HSE06+D3(BJ)-ATM run on pyrochlore Hg2Nb2O7, under biaxial strain of -0.5% in the (001) plane finished: calculated minimum direct energy gap = 2.707 eV
PBE+D3(BJ) run on ZrPtP2I2 (space group Pm) finished: ΔHf = -0.58 eV/atom